ordered Hf0.5Ti0.5Si2 (C2/m) by DFT (PBEsol) => energy of formation -0.45 eV/atom
MgCuZn3O5 (Imm2) by DFT (PBEsol) => energy of formation -1.50 eV/atom
LiNbO3-type MgTiO3 (R3c) by optB88-vdW => energy of formation -3.28 eV/atom; vs experiment: MgTiO3 (geikielite, rhombohedral, R-3): formation enthalpy = -1573 kJ/mol, or -3.2601 eV/atom (298 K)
K2PdCl4 (P4/mmm) by MS-B86bl => energy of formation -1.37 eV/atom; vs experiment: formation enthalpy = -1.621 eV/atom (298 K)
NaAlH4 (Cmcm) by hybrid DFT (HSE06) (remark: doubtful: it includes the strain energy of another functional's geometry) => energy of formation -0.16 eV/atom; vs experiment: NaAlH4 (I41/a): formation enthalpy = -27 kcal/mol (298 K, crystalline)
Sc3BiSeTe5 (Cm) by rVV10 => energy of formation -0.97 eV/atom
MnCo2CuN (P4/mmm) by MACE-MPA-0 (machine-learned potential) => energy of formation -0.10 eV/atom
PdPt2Bi2 (R-3m) by DFT (LDA) (remark: doubtful: it includes the strain energy of another functional's geometry) => energy of formation -0.20 eV/atom